Calculated properties

## gaseous ZrF4(AsH3)⁻, doublet, anion of: (arsine)tetrafluorozirconium
ωB97X-D3(BJ) results
shortest center-to-ligand Zr-F distance: 1.969 Å
max. central atom-ligand distance d(Zr-F): 1.989 Å
R_Zr–As: 2.817 Å
minimum bond angle θ(As–Zr–F): 80 °
widest As–Zr–F angle: 145 °
minimum F-Zr-F angle: 94 °